Simulation summary

Task: estimate the r2SCAN+rVV10 result for RbNaSnTe$_5$ (I4/mcm, no. 140).
Answer: shear modulus μ 14 GPa and Young's modulus E 35 GPa

Task: estimate the r2SCAN+rVV10 result for La$_{10}$Sn$_4$O$_3$ (I4/mmm, no. 139).
Answer: atomic volume 27.1 Å3/atom

Task: estimate the r2SCAN meta-GGA result for TaNiPt$_2$ (Pmmn, no. 59).
Answer: incompressibility 271 GPa

Q: What does Meep, on r2SCAN with the gap of HSE06 give for CuPdF$_4$ (C2/m, no. 12)?
A: The 193 nm extinction ratio as a wire-grid polarizer is 6.5 dB and the WGP transmittance at 193 nm is 32 %.

As measured, Ga2Te3 (sphalerite type, F-43m) has a band gap of 1.1 eV.
Task: estimate the HSE06 hybrid DFT result for Ga$_2$Te$_3$ (Cc, no. 9).
Answer: theoretical minimum direct band gap 1.51 eV and theoretical band gap with SOC 1.14 eV

Task: estimate the r2SCAN+D4 result for Cd3O(OH)4 (P-3m1) (remark: without LO-TO splitting).
Answer: highest phonon wavenumber at q = 0 (without LO–TO splitting) 3813 cm-1

Task: estimate the r2SCAN+rVV10 result for a (10-3)-oriented InSb$_3$Se$_6$ surface (P2$_1$/m, no. 11).
Answer: surface energy 0.28 J m-2

Task: estimate the strained cells' stresses (r2SCAN+rVV10) result for ZnIn$_2$TeS$_3$ (P2/m, no. 10).
Answer: longitudinal elastic stiffness given to AMSET 61 GPa

Task: estimate the HSE06 hybrid DFT result for Y$_2$O$_2$Se (P-3m1, no. 164).
Answer: theoretical VBM–CBM gap 3.20 eV

Task: estimate the r2SCAN+rVV10 result for Sc3Hf2Sb3 (P63/mcm).
Answer: shear modulus μ 53 GPa and Young's modulus E 134 GPa

Task: estimate the AMSET without the carriers' screening of phonons (r2SCAN's bands fitted to HSE06's, with spin-orbit coupling) result for BiInSe$_3$ (R3m, no. 160).
Answer: polar optical phonon (POP) fraction of intrinsic hole scattering at 600 K 88 %, p-type power factor anisotropy at 600 K (AMSET, best-axis peak over worst-axis value at the same doping) 2.6, maximum p-type power factor along the best axis at 600 K from AMSET 8.5 μW/(cm K²), AMSET electrical conductivity at 600 K for a hole concentration of 10¹⁹ cm⁻³ 30 S/cm and AMSET carrier mobility at a p-type doping level of 10¹⁹ cm⁻³ and T = 600 K 18 cm²/(V s)

Task: estimate the r2SCAN+rVV10 result for Ba$_2$Rh$_2$Sn (C2/c, no. 15).
Answer: atomic volume 26.1 Å3/atom

Q: What does r2SCAN meta-GGA give for Y$_3$Co$_4$ (Immm, no. 71)?
A: The shear modulus μ is 38 GPa and the Young's modulus E is 99 GPa.

Q: What does Boltzmann equation in r2SCAN, with Ra's mass set to 137.3 give for Ra5Nb4O15 (P-3m1) (temperature: 300, mass of: Ra, mass: 137.3)?
A: The relative coherence contribution to the lattice thermal conductivity at 300 K (BTE, r2SCAN, one element's mass changed) is 39.67 %, the four-phonon contribution to the total scattering rate of heat-carrying phonons at 300 K with one element's mass modified (BTE, r2SCAN) is 22.7 %, the phonon MFP at 50% κ$_L$ accumulation at 300 K from the r2SCAN BTE with the atomic mass of one element modified is 6.5 nm, the κ$_L$ along a at 300 K (BTE, r2SCAN, one element's mass modified) is 1.62 W m⁻¹ K⁻¹, the b-direction κ$_{ph}$ at 300 K from the Peierls–Boltzmann equation at the r²SCAN level, with one element assigned a different atomic mass is 1.62 W m⁻¹ K⁻¹ and the κ$_L$ along c at 300 K (r2SCAN BTE, mass of one atomic species changed) is 1.19 W m⁻¹ K⁻¹.

Task: estimate the r2SCAN meta-GGA result for a (20-21)-oriented ThRhSn surface (P-62m, no. 189).
Answer: surface energy 1.27 J m-2

Q: What does r2SCAN meta-GGA give for a (110)-oriented rock salt MgTe surface?
A: The surface energy is 0.40 J m-2.